At the DFT-r2SCAN level, Ir2Pd2SbAs (P4mm) shows a near-Fermi-level density of states (DOS, window half-width ≈ 0.2 eV) of 0.142 states/eV per atom.
According to optPBE-vdW, ScMn2P2 (I4/mmm) has a near-Fermi-level density of states (DOS, window half-width ≈ 0.2 eV) of 0.773 states/eV per atom, a spin polarization P close to the Fermi level of -31.95 % and a largest atomic spin magnetic moment of 0.785 Bohr magnetons.
According to DFT (LDA), Ta2Fe3Ni (R-3m) (parallel spins) has a near-Fermi-level density of states (DOS, window half-width ≈ 0.2 eV) of 0.985 states/eV per atom, a spin polarization P close to the Fermi level of 20.33 % and a largest atomic spin magnetic moment of 1.085 Bohr magnetons.
According to r²SCAN+rVV10, CoPd3Sn4 (P-3m1) (on the lattice of CoCu3Sn4) has a near-Fermi-level density of states (DOS, window half-width ≈ 0.2 eV) of 0.422 states/eV per atom.
At the DFT-HSE06 level, FePdPtAu5 (Pmm2) (remark: not the ground state) shows a near-Fermi-level density of states (DOS, window half-width ≈ 0.2 eV) of 0.245 states/eV per atom, a spin polarization P close to the Fermi level of 2.82 % and a largest atomic spin magnetic moment of 3.662 Bohr magnetons.
At the vdW-DF-cx level, Mn4PtPdNi2 (Cmmm) (at 10 GPa) shows a near-Fermi-level density of states (DOS, window half-width ≈ 0.2 eV) of 1.367 states/eV per atom, a spin polarization P close to the Fermi level of 34.92 % and a largest atomic spin magnetic moment of 1.609 Bohr magnetons.
According to vdW-DF-C09, TiMo5Ir2 (P-4m2) ([100] axis strained uniaxially by +1.5%) has a near-Fermi-level density of states (DOS, window half-width ≈ 0.2 eV) of 1.040 states/eV per atom.
At the WC level, SrCu2O3 (Cmmm) shows a near-Fermi-level density of states (DOS, window half-width ≈ 0.2 eV) of 0.314 states/eV per atom.
According to WC, Ba2PdHg3Ga4 (P-4m2) (with the lattice vectors of Ba2PdAu3Ga4) has a near-Fermi-level density of states (DOS, window half-width ≈ 0.2 eV) of 0.481 states/eV per atom.
At the DFT-PBEsol level, InB3NP3 (Pm) shows a near-Fermi-level density of states (DOS, window half-width ≈ 0.2 eV) of 0.198 states/eV per atom.
According to DFT-HSE06, Ba4Pt (Pm-3m) ((001) plane strained biaxially by +1.5%, remaining dimensions unchanged) has a near-Fermi-level density of states (DOS, window half-width ≈ 0.2 eV) of 0.748 states/eV per atom, an E_strained − E_unstrained of 2.623 meV per atom and an average in-plane normal stress (+ tensile, − compressive) of 0.560 GPa.
According to optB88-vdW, V4Mo3Ir2 (P-3m1) (at 8 GPa) has a near-Fermi-level density of states (DOS, window half-width ≈ 0.2 eV) of 0.955 states/eV per atom.
At the DFT-PBEsol level, Sc3Ni2Si4 (C2/m) shows a near-Fermi-level density of states (DOS, window half-width ≈ 0.2 eV) of 0.482 states/eV per atom.
At the AM05 level, Al5P4Sb (R3m) shows a near-Fermi-level density of states (DOS, window half-width ≈ 0.2 eV) of 0.041 states/eV per atom.
At the DFT-r2SCAN level, rocksalt zirconium monocarbide shows a near-Fermi-level density of states (DOS, window half-width ≈ 0.2 eV) of 0.133 states/eV per atom.
At the DFT-PBEsol level, FeNb2Ga2 (P4/mbm) shows a near-Fermi-level density of states (DOS, window half-width ≈ 0.2 eV) of 0.602 states/eV per atom, a spin polarization P close to the Fermi level of 14.83 % and a largest atomic spin magnetic moment of 2.056 Bohr magnetons.
According to r²SCAN-L, MoCo2Ti (I4/mmm) (at 10 GPa) has a near-Fermi-level density of states (DOS, window half-width ≈ 0.2 eV) of 1.090 states/eV per atom and a mean Fermi speed of 3.384 10⁵ m/s.
At the r²SCAN-L level, HfTa2SiC4 (P3m1) (with the lattice vectors of HfTi2SiC4) shows a near-Fermi-level density of states (DOS, window half-width ≈ 0.2 eV) of 0.180 states/eV per atom.
According to DFT-PBEsol, MgLa3O (Pm-3m) (+2% strain along the [001] axis, no transverse cell relaxation) has a near-Fermi-level density of states (DOS, window half-width ≈ 0.2 eV) of 0.785 states/eV per atom, an E_strained − E_unstrained of 3.148 meV per atom and a longitudinal stress in uniaxial tension (+) or compression (−) of 1.992 GPa.
According to DFT (LDA), YSn2 (I41/amd) has a near-Fermi-level density of states (DOS, window half-width ≈ 0.2 eV) of 0.454 states/eV per atom.
According to DFT-PBEsol, hexagonal Ni2In (P63/mmc) has a near-Fermi-level density of states (DOS, window half-width ≈ 0.2 eV) of 0.681 states/eV per atom.
At the vdW-DF2 level, Mg3LaY2Ag3 (Amm2) shows a near-Fermi-level density of states (DOS, window half-width ≈ 0.2 eV) of 0.948 states/eV per atom.
At the DFT-HSE06 level, Pt2Ge3Se5 (R-3m) (at 6 GPa) (remark: doubtful) shows a near-Fermi-level density of states (DOS, window half-width ≈ 0.2 eV) of 0.331 states/eV per atom.
At the DFT-r2SCAN level, Hf2TaSi2 (P4/mbm) shows a near-Fermi-level density of states (DOS, window half-width ≈ 0.2 eV) of 0.337 states/eV per atom.